Relaxed structures from a DFT study of a free-standing 0.61 nm diameter [2-1-10] nanowire of Ti (P63/mmc); 5 atoms per repeat

They can include metastable forms, forms that only their symmetry keeps from distorting, and reference structures, such as a clean host or a free molecule. Many lattices were held, and may come from another functional.

A wire (5 Ti atoms), relaxed in PBEsol:
5
Lattice="2.9357 0 0 0 16.7 0 0 -8.35 14.4626" pbc="T F F"
Ti 1.636 4.91 5.401
Ti 0.156 2.843 5.779
Ti 0.064 5.428 7.507
Ti 1.726 3.091 7.929
Ti 0.908 4.603 9.54

A wire (5 Ti atoms), relaxed in PBEsol:
5
Lattice="2.9357 0 0 0 16.7 0 0 -8.35 14.4626" pbc="T F F"
Ti 1.468 4.887 5.358
Ti 0 2.835 5.782
Ti 0 5.364 7.497
Ti 1.468 3.016 7.907
Ti 1.468 4.773 9.613

A wire (5 Ti atoms), relaxed in r2SCAN:
5
Lattice="2.9357 0 0 0 16.7 0 0 -8.35 14.4626" pbc="T F F"
Ti 1.645 4.922 5.37
Ti 0.151 2.819 5.757
Ti 0.066 5.461 7.51
Ti 1.724 3.069 7.942
Ti 0.903 4.603 9.578

A wire (5 Ti atoms, net moment 2.4 μB), relaxed in r2SCAN:
5
Lattice="2.9357 0 0 0 16.7 0 0 -8.35 14.4626" pbc="T F F"
Ti 1.643 4.912 5.306
Ti 0.154 2.81 5.694
Ti 0.115 5.412 7.483
Ti 1.679 3.1 7.906
Ti 0.898 4.642 9.768
